{"formula": "C23H32N4", "sg": "P1", "xc": "r2SCAN+rVV10 shifted to the HSE06 gap", "principal refractive index at 589 nm (26° from a)": 1.75, "refractive index at 589 nm in a direction 30° from the b axis": 1.78, "principal index of refraction at λ = 589 nm with vibration direction 41° from c": 1.93}
{"formula": "NaBi2RhO6", "sg": "R3", "xc": "r2SCAN shifted to the HSE06 gap", "ordinary-ray index of refraction at a wavelength of 589 nm": 1.86, "n (E ∥ c, λ = 589 nm)": 1.88}
{"formula": "NaCuUTe3", "sg": "Cmcm, No. 63", "xc": "r2SCAN+rVV10 shifted to the HSE06 gap", "real part of the refractive index for E ∥ a at 589 nm": 3.53, "refractive index for 589 nm light polarised parallel to the b-axis": 3.05, "n (E ∥ c, λ = 589 nm)": 4.00}
{"formula": "K3In3OsO8", "sg": "R-3m, No. 166", "xc": "r2SCAN shifted to the HSE06 gap", "ordinary-ray index of refraction at a wavelength of 589 nm": 1.96, "n (E ∥ c, λ = 589 nm)": 1.83}
{"formula": "LuTa3O9", "sg": "Pnma, No. 62", "xc": "r2SCAN shifted to the HSE06 gap", "real part of the refractive index for E ∥ a at 589 nm": 2.24, "refractive index for 589 nm light polarised parallel to the b-axis": 2.28, "n (E ∥ c, λ = 589 nm)": 2.20}
{"formula": "AgTaP2O6(P2O7)", "sg": "P212121", "xc": "r2SCAN shifted to the HSE06 gap", "real part of the refractive index for E ∥ a at 589 nm": 1.71, "refractive index for 589 nm light polarised parallel to the b-axis": 1.74, "n (E ∥ c, λ = 589 nm)": 1.74}
{"formula": "BaPm2PtO5", "sg": "P4/mbm", "xc": "r2SCAN shifted to the HSE06 gap", "ordinary-ray index of refraction at a wavelength of 589 nm": 2.26, "n (E ∥ c, λ = 589 nm)": 2.31}
{"formula": "C9H14N3O10S3Sm", "sg": "P-1, No. 2", "xc": "r2SCAN+rVV10 shifted to the HSE06 gap", "principal index of refraction at λ = 589 nm with vibration direction 34° from c": 1.66, "principal refractive index at 589 nm (46° from a)": 1.84, "refractive index at 589 nm in a direction 47° from the b axis": 1.93}
{"formula": "Ba2SrTe3", "sg": "P-3m1, No. 164", "xc": "r2SCAN+rVV10 shifted to the HSE06 gap", "ordinary-ray index of refraction at a wavelength of 589 nm": 2.52, "n (E ∥ c, λ = 589 nm)": 2.53}
{"formula": "RbNpCl5", "sg": "C2/c", "xc": "r2SCAN+rVV10 shifted to the HSE06 gap", "principal index of refraction at λ = 589 nm with vibration direction 14° from c": 1.72, "refractive index for 589 nm light polarised parallel to the b-axis": 1.81, "principal refractive index at 589 nm (39° from a)": 1.82}
{"formula": "C13H15N3O2S", "sg": "P-1", "xc": "r2SCAN+rVV10 shifted to the HSE06 gap", "refractive index at 589 nm in a direction 36° from the b axis": 1.58, "principal index of refraction at λ = 589 nm with vibration direction 25° from c": 1.75, "principal refractive index at 589 nm (27° from a)": 1.87}
{"formula": "Pb2CuUS5", "sg": "Cmc21", "xc": "r2SCAN shifted to the HSE06 gap", "real part of the refractive index for E ∥ a at 589 nm": 3.57, "refractive index for 589 nm light polarised parallel to the b-axis": 3.67, "n (E ∥ c, λ = 589 nm)": 3.25}